Simulation summary

At the r2SCAN+rVV10 level, La₃NSe₃ in P2₁/c, monoclinic shows an energy separation ΔE to the next valence band of 0.00 eV.

According to DFT-r2SCAN, BiAlV₂O₈ in P3̄m1, trigonal has an energy separation ΔE to the next valence band of 0.08 eV.

At the r2SCAN+rVV10 level, DyH₂Br in R3̄m, rhombohedral shows an energy separation ΔE to the next valence band of 1.67 eV.

At the DFT-r2SCAN level, α-lithium uranyl phosphate in P1̄, triclinic shows an energy separation ΔE to the next valence band of 0.02 eV.

At the r2SCAN+rVV10 level, C₁₃H₉NO₆ in P1̄, triclinic shows an energy separation ΔE to the next valence band of 0.08 eV.

According to r2SCAN+rVV10, paraelectric thiourea (thiocarbamide) has an energy separation ΔE to the next valence band of 0.00 eV.

According to DFT-r2SCAN, Cs₂CaTa₆Cl₁₈ in R3̄, rhombohedral has an energy separation ΔE to the next valence band of 1.07 eV.

According to r2SCAN+rVV10, BaAg2Cl8 in I422 has an energy separation ΔE to the next valence band of 0.00 eV.

According to DFT-r2SCAN, antiperovskite Ca₃BiN in Pm3̄m, cubic has an energy separation ΔE to the next valence band of 0.00 eV.

According to DFT-r2SCAN, InGaN₂ in Pmc2₁, orthorhombic has an energy separation ΔE to the next valence band of 0.03 eV.

According to r2SCAN+rVV10, C₇H₉ClN₄O₂ in P1̄, triclinic has an energy separation ΔE to the next valence band of 0.22 eV.

At the r2SCAN+rVV10 level, Ba₂HgTe₂F₂ in P4̄m2, tetragonal shows an energy separation ΔE to the next valence band of 0.00 eV.